{"formula": "thermal atomic layer deposition of Cu on Cu(111) using [CuI]3 and H2", "case": "doses: 10 Pa for 2 s then 100 Pa for 10 s, with 5 s purges", "xc": "a mean-field microkinetic model on rev-vdW-DF2 (worse than guessing on published processes)", "remark": "this model missed its lab check; growth may be false or begin too cold, as the functionals may put it too far downhill; no growth of Cu; growth may be false, as a reactant would probably just condense", "net Cu growth per cycle (100 °C) [atoms/nm²]": 0.00}